Simulation summary

Compound; Symmetry; System; Theory; Remark; Result; experiment
Mg₂PbSeTe₂; Cm; -; PBEsol; -; hole effective mass mh* harmonically averaged over directions 0.758 m0; -
AlGa₅P₆; P31m; -; LDA; -; hole effective mass mh* harmonically averaged over directions 0.274 m0; -
cubic perovskite AlO₃Y; -; -; WC; -; hole effective mass mh* harmonically averaged over directions 0.741 m0; -
Ba₂LaNbO₆; C2/m; (001)-plane biaxial strain: -2.4%; PBE; -; "hole effective mass mh* harmonically averaged over directions 2.622 m0; strain-induced change in total energy 10.15 meV atom⁻¹; mean in-plane stress σ∥ (positive = tensile) -4.169 GPa"; -
Mg2AsI; R3m; -; LDA; doubtful; hole effective mass mh* harmonically averaged over directions 0.303 m0; -
double perovskite Cs2AgInF6; Fm-3m; +3% uniaxial strain along [001], other dimensions held; GLLB-SC; doubtful; hole effective mass mh* harmonically averaged over directions 1.611 m0; -
ordered LiTa₀.₅Nb₀.₅O₃; R-3; under uniaxial strain of +1% in the [11-20] direction, other dimensions fixed; PBEsol; doubtful; hole effective mass mh* harmonically averaged over directions 1.702 m0; -
O₃SbSc; R-3; -; PBEsol; -; hole effective mass mh* harmonically averaged over directions 1.668 m0; -
K₅NaS₃; P-62m; -; PBE+SOC; doubtful; hole effective mass mh* harmonically averaged over directions 0.918 m0; -
AlCu₃In₂O₆; P-3m1; (10-10) biaxial strain, ε∥ = +1%, ε⊥ = 0; PBEsol; doubtful; hole effective mass mh* harmonically averaged over directions 2.342 m0; -
HfS₄Sn; P-3m1; uniaxial [11-20] strain of +0.8%; rev-vdW-DF2; -; "hole effective mass mh* harmonically averaged over directions 0.779 m0; strain-induced change in total energy 0.498 meV atom⁻¹; tension-positive uniaxial stress 0.963 GPa"; -
rhodochrosite (CMnO₃); R-3c; (10-10) biaxial strain, ε∥ = -1.5%, ε⊥ = 0; r2SCAN; doubtful; hole effective mass mh* harmonically averaged over directions 3.603 m0; -
LuO₄Ta; P2₁; -; WC; doubtful; hole effective mass mh* harmonically averaged over directions 2.175 m0; -
trigonal Se; P3₂21; under uniaxial strain of -2.25% in the [11-20] direction, other dimensions fixed; rev-vdW-DF2; -; "hole effective mass mh* harmonically averaged over directions 0.223 m0; strain-induced change in total energy 1.699 meV atom⁻¹; tension-positive uniaxial stress -0.890 GPa"; unstrained Se (trigonal, P3121): hole mass 1.4 m_e (density-of-states)
rutile O₂Ti; P4₂/mnm; -; r2SCAN; -; hole effective mass mh* harmonically averaged over directions 2.545 m0; O2Ti (anatase, I41/amd): hole mass 0.8 m_e (298 K)
ordered Al₀.₇₅In₀.₂₅N; I4/mmm; -; LDA; doubtful; hole effective mass mh* harmonically averaged over directions 0.461 m0; -